C1 S2 (P4_2/mnm) (pressure: 1.5 GPa) was studied in PET-MAD-S 1.6+D3(BJ) (machine-learned potential), where its lowest optical phonon at the zone centre (negative if imaginary) equals 89.00 cm⁻¹.
Ti2CdI4 (titanium cadmium iodide) (C2/m) was studied in SOGGA, where its lowest optical phonon at the zone centre (negative if imaginary) equals 17.66 cm⁻¹.
Within PET-OMat-S (machine-learned potential), UPb (P4/mmm) (remark: doubtful: it relaxed to a cell whose proportions differ from the given one's by over 8%) is found to have a lowest optical phonon at the zone centre (negative if imaginary) of 67.22 cm⁻¹.
B1 Br1 O3 Sn2 (P321) was studied in DFT-PBEsol, where its lowest optical phonon at the zone centre (negative if imaginary) equals 67.36 cm⁻¹, its mean electronic relative permittivity equals 5.179 and its long-wavelength refractive index (mean over directions) equals 2.276.
Al2 Ga5 P3 Sb4 (R3m) was studied in MACE-MPA-0 (machine-learned potential), where its lowest optical phonon at the zone centre (negative if imaginary) equals 28.77 cm⁻¹.
Mo2Ni7 intermetallic (C2/m) was studied in SevenNet-l3i5 (machine-learned potential), where its lowest optical phonon at the zone centre (negative if imaginary) equals 45.97 cm⁻¹.
TiCuB (titanium copper boride) (Cmcm) was studied in PET-OMat-S (machine-learned potential), where its lowest optical phonon at the zone centre (negative if imaginary) equals 179.3 cm⁻¹.
Within MACE-MPA-0 (machine-learned potential), Hf8In intermetallic (I4/mmm) is found to have a lowest optical phonon at the zone centre (negative if imaginary) of 65.60 cm⁻¹.
Within PET-OMat-S (machine-learned potential), Sn3Ge7 (tin germanide) (I-4m2) is found to have a lowest optical phonon at the zone centre (negative if imaginary) of 31.03 cm⁻¹.
Within PET-OMat-S (machine-learned potential), FeMnPt4Ni4 intermetallic (P4mm) (remark: not the ground state) is found to have a lowest optical phonon at the zone centre (negative if imaginary) of 44.64 cm⁻¹.
Within DFT-PBEsol, Li8Ga intermetallic (I4/mmm) is found to have a lowest optical phonon at the zone centre (negative if imaginary) of 139.8 cm⁻¹.
Within MACE-MPA-0 (machine-learned potential), ScMn3Ag12 (P4/mmm) (remark: not the ground state) is found to have a lowest optical phonon at the zone centre (negative if imaginary) of 40.85 cm⁻¹.
Within DFT-PBEsol, Sc4Ag2LiAl (R-3m) is found to have a lowest optical phonon at the zone centre (negative if imaginary) of 68.02 cm⁻¹.
RhNi6Ag intermetallic (P4/mmm) was studied in PET-OMat-S (machine-learned potential), where its lowest optical phonon at the zone centre (negative if imaginary) equals 114.8 cm⁻¹.
Within DFT-HSE06, TaRh2B4 (tantalum rhodium boride) (Immm) is found to have a lowest optical phonon at the zone centre (negative if imaginary) of 110.7 cm⁻¹.
Within PET-MAD-S 1.6 (machine-learned potential), SrMgSb (strontium magnesium antimonide) (I4/mmm) is found to have a lowest optical phonon at the zone centre (negative if imaginary) of 65.17 cm⁻¹.